- Al₃₉Ga₉N₄₈:Se at a strain of −1%: HSE (32% exact exchange) energy over the unstrained binaries 21 meV per cation
- Al₁₆Ga₂₈B₄N₄₈:Se at a strain of −1%: HSE (32% exact exchange) energy over the unstrained binaries 180 meV per cation
- C in Al37Ga4In4B3N48: HSE (32% exact exchange) energy over the unstrained binaries 182 meV per cation
- Al₃₂Ga₁₄B₂N₄₈:C at a strain of −2%: HSE (32% exact exchange) energy over the unstrained binaries 125 meV per cation
- Al₃₈Ga₈In₂N₄₈:Sn at a strain of +0.6%: HSE (32% exact exchange) energy over the unstrained binaries 28 meV per cation
- C dopant in Al₃₄Ga₆In₈N₄₈: HSE (32% exact exchange) energy over the unstrained binaries 86 meV per cation
- S in Al48N48 at +1.3% strain: HSE (32% exact exchange) energy over the unstrained binaries 0 meV per cation
- Al₃₈Ga₆In₄N₄₈:C at a strain of −1%: HSE (32% exact exchange) energy over the unstrained binaries 66 meV per cation
- Sn dopant in Al₂₆Ga₁₉In₃N₄₈: HSE (32% exact exchange) energy over the unstrained binaries 45 meV per cation
- S dopant in Al₃₆Ga₁₀In₂N₄₈: HSE (32% exact exchange) energy over the unstrained binaries 31 meV per cation
- Al₁₈Ga₂₈B₂N₄₈:Se at a strain of −1%: HSE (32% exact exchange) energy over the unstrained binaries 93 meV per cation
- Ge dopant in Al₃₆Ga₁₀B₂N₄₈: HSE (32% exact exchange) energy over the unstrained binaries 77 meV per cation
- C dopant in Al₂₀Ga₂₂In₆N₄₈: HSE (32% exact exchange) energy over the unstrained binaries 65 meV per cation
- Se in Al18Ga28In2N48: HSE (32% exact exchange) energy over the unstrained binaries 29 meV per cation
- Al₂₀Ga₂₈N₄₈:Sn at a strain of +2%: HSE (32% exact exchange) energy over the unstrained binaries 15 meV per cation
- Al₃₅Ga₁₀B₃N₄₈:Si at a strain of +1%: HSE (32% exact exchange) energy over the unstrained binaries 114 meV per cation